Computed values

melt-quenched amorphous InGaZnO4 (quench rate 270 K/ps), O atom (bonded to 3 In and 1 Ga; 3.91 Å from the defect) at interstitial H (charge +1; as a hydroxyl; nearest metals In at 2.6 Å, In at 2.7 Å, In at 2.8 Å, Ga at 2.8 Å and Zn at 2.9 Å) | LAK on r²SCAN geometries (remark: such values missed their lab check; a learned potential made the glass; includes a lasting rearrangement of the glass) | nuclear quadrupole coupling constant C_Q of ¹⁷O: -1.74 MHz